Task: estimate the HSE06 on r²SCAN geometries result for an O atom (bonded to 2 In, 1 Ga and 1 Zn at 1.88 to 2.32 Å) in InGaZnO4 (amorphous, quench rate = 3 K/ps) (melt-quench model no. 5, without defects) (remark: such values missed their lab check; a learned potential made the glass; the sign means little, as η is near 1).
Answer: ¹⁷O C_Q -3.66 MHz

Task: estimate the r2SCAN meta-GGA result for an O atom (bonded to 2 In and 1 Ga; 3.84 Å from the defect) at an O vacancy holding one H (charge +1; as H on metal; the missing O was bonded to 3 In; nearest metals In at 2.1 Å, In at 2.1 Å, In at 2.1 Å, Ga at 3.5 Å and In at 3.8 Å) in a-InGaZnO (In:Ga:Zn = 3:1:1) (remark: such values missed their lab check; a learned potential made the glass).
Answer: ¹⁷O C_Q 5.12 MHz and η (EFG) 0.42

Task: estimate the LAK on r²SCAN geometries result for an O atom (bonded to 2 Ga and 2 Zn; 3.71 Å from the defect) at interstitial H (charge -1; as H on metal; nearest metals Zn at 1.7 Å, Zn at 1.8 Å, In at 2.1 Å, In at 3.1 Å and In at 3.3 Å) in a-InGaZnO (In:Ga:Zn = 2:1:1) (remark: such values missed their lab check; a learned potential made the glass; usually not the lowest form at this charge; the sign means little, as η is near 1).
Answer: ¹⁷O C_Q -2.63 MHz